Computed values

Task: estimate the HSE06+D3(BJ) result for C10H6B2F4N4 (space group C2/m) (at 2 GPa).
Answer: calculated energy gap 4.86 eV

Q: What does DFT (PBEsol) give for Y2AuMg (space group Fm-3m) ((111) plane strained biaxially by -1%)?
A: The V/N is 23.6 A^3/atom.

Q: What does WC give for VCrMnGe (space group F-43m) (uniaxial strain ∥ [110]: -2.4%) (remark: doubtful: differences from other cells or methods may come from unequal k-meshes, smearings or other settings)?
A: The net magnetic moment μ is 0.45 μB/atom.

Q: What does DFT (r2SCAN) give for Ba2Cu2PAs (space group P-6m2)?
A: The N(E) within ~0.2 eV of EF is 0.096 states/eV per atom.